Calculated properties

Ga<sub>2</sub>Mg<sub>2</sub>Se<sub>2</sub>S<sub>3</sub> in P-3m1, trigonal, for T = 300 K / r2SCAN+rVV10 / frequency at 50% cumulative lattice thermal conductivity: 65 cm^-1 / frequency at 90% cumulative lattice thermal conductivity: 131 cm^-1